Simulation summary

1. ZIF with beryllium centers, nitrogen at ring sites 4 and 5, and bromine at site 2: PBE perturbation theory with r2SCAN-D4 force constants zero-frequency dielectric constant 2.21